GaYbGe (#194)
functional: DFT (r2SCAN)
occupation n_4p per Ga atom: 2.0
occupied Ga 4p band centre relative to EF: -3.88 eV
occupation n_4s per Ge atom: 1.2
occupied Ge 4s band centre relative to EF: -9.25 eV
occupation n_4p per Ge atom: 2.9
occupied Ge 4p band centre relative to EF: -3.35 eV

MoV2RbO8 (#2)
functional: r2SCAN+U
occupation n_4p per Rb atom: 6.0
Rb 4p-band center vs. VBM (occupied states): -9.32 eV
occupation n_3d per V atom: 2.9
V 3d-band center vs. VBM (occupied states): -4.12 eV
occupation n_4d per Mo atom: 3.4
Mo 4d-band center vs. VBM (occupied states): -4.87 eV